Within DFT (r2SCAN), LiMg₆ScO₈ (Fm-3m) is found to have a magnetic moment of 0.0 μB per atom.